Calculated properties

[DFT-LDA] Co2PtIrSi4 (Pm): calculated band gap = 0.00 eV
[DFT (r2SCAN)] Al2Pb (Fm-3m): mean Fermi velocity = 9.267 10⁵ m/s
[DFT (PBE)] Sr3Ru2O7 (I4/mmm), +1% uniaxial strain along [100]: net magnetic moment = 0.34 μB/atom
[DFT (r2SCAN)] Ni: net magnetic moment = 0.68 μB/atom; vs expt.: saturation moment per atom 0.61 μB (fcc, 298 K)
[r2SCAN+D3(BJ)] Al4As3Sb (Cm): hole mass (harmonic mean over directions) = 0.246 m_e
[DFT (PBEsol)] Cs2TaNbO6 (Fm-3m): Poisson's ratio (Hill average) = 0.232, longitudinal speed of sound in a polycrystal = 6.750 km/s, transverse speed of sound in a polycrystal = 3.990 km/s, elastic Debye temperature = 549.1 K
[PET-OMat-S (machine-learned potential)] ilmenite-type ZnGeO3 (R-3), +2% uniaxial strain along [1-100]: volume = 10.4 Å³/atom
[DFT-LDA] Zn4CI4 (I4/mmm) (remark: doubtful): density of states within about 0.2 eV of the Fermi level = 0.283 states/eV per atom
[GFN1-xTB (tight binding)] SiGe (P-6m2), +1% uniaxial deformation along [11-20]: energy relative to the unstrained cell = 0.787 meV/atom, uniaxial stress, positive in tension = 1.059 GPa
[PBE+D3(BJ)] WNbS2Se2 (P3m1), (0001)-plane biaxial strain: +2.4%, cell clamped out of plane: mean distance to the nearest neighbour = 2.497 Å, shortest distance from W to its first shell of neighbours = 2.445 Å, longest distance from W to its first shell of neighbours = 2.563 Å
[RPBE] SnSi3 (P-3m1), -1.5% biaxial strain in the (10-10) plane: volume = 24.0 Å³/atom
[DFT (PBE)] AlIn2Ga3N6 (Cm), +0.5% uniaxial deformation along [100]: volume = 13.0 Å³/atom
[SCAN] Bi2S3, 2D form, -1% in-plane biaxial strain (remark: doubtful): hole mass (harmonic mean over directions) = 0.600 m_e
[DFT (r2SCAN)] SnMoSe4 (P-6m2): density of states within about 0.2 eV of the Fermi level = 0.265 states/eV per atom
[PET-OMAD-S (machine-learned potential)] CsCl-type CsI (Pm-3m), -1.2% biaxial strain in the (110) plane: energy relative to the unstrained cell = 1.072 meV/atom, mean in-plane stress, positive in tension = -0.319 GPa
[DFT-LDA] InGaAsSb (P3m1): lattice constant a = 4.246 Å, lattice constant c = 7.062 Å, density = 5.741 g/cm³, mean distance to the nearest neighbour = 2.580 Å, shortest distance from In to its first shell of neighbours = 2.602 Å, longest distance from In to its first shell of neighbours = 2.703 Å